bixbyite indium oxide, pair made of Ti at the In position and an In-site vacancy, charge -1, spin 1/2, on the In site with 6 O at a mean 2.18 Å and the In site with 6 O at a mean 2.19 Å, about C1 symmetry, nucleus: O with 3 In at 2.11 to 2.12 Å, 3.04 Å from the atom with the most spin by r2SCAN on HSE06 geometries (remark: this charge is never the stable one; in a test radical the isotropic part was over 25% off the all-electron value) → ¹⁷O isotropic hyperfine coupling constant -16.6 MHz, uniaxial hyperfine constant b of the oxygen-17 nucleus (A∥ = a + 2b) -13.2 MHz
monoclinic HfO2 in P21/c, vacancy of Hf next to a vacancy of O, charge -3, spin 1/2, on the O site with 3 Hf at a mean 2.08 Å, about C1 symmetry, nucleus: O with 4 Hf at 2.12 to 2.26 Å, 4.88 Å from the atom with the most spin by PBEsol on HSE06 geometries → ¹⁷O isotropic hyperfine coupling constant -8.37 MHz, uniaxial hyperfine constant b of the oxygen-17 nucleus (A∥ = a + 2b) -1.17 MHz, ∫(ρ↑ − ρ↓) dV over the atom's Voronoi cell 0.011 electrons
α-quartz silica, O-site vacancy, charge -1, spin 1/2, about C1 symmetry, nucleus: O with 2 Si at 1.61 Å, 3.88 Å from the atom with the most spin by DD-PBE0 on HSE06 geometries (remark: a lower, rearranged state exists) → ¹⁷O isotropic hyperfine coupling constant -4.62 MHz, uniaxial hyperfine constant b of the oxygen-17 nucleus (A∥ = a + 2b) -0.48 MHz, nuclear quadrupole coupling constant of ¹⁷O -5.65 MHz, ∫(ρ↑ − ρ↓) dV over the atom's Voronoi cell 0.014 electrons
alpha-alumina, Zr at the Al position, charge 0, spin 1/2, about C1 symmetry, nucleus: O with 3 Al at 1.80 to 1.95 Å and 1 Zr at 2.07 Å, 2.07 Å from the atom with the most spin by r2SCAN on HSE06 geometries (remark: in a test radical the isotropic part was over 25% off the all-electron value) → ¹⁷O isotropic hyperfine coupling constant -6.42 MHz, uniaxial hyperfine constant b of the oxygen-17 nucleus (A∥ = a + 2b) -6.41 MHz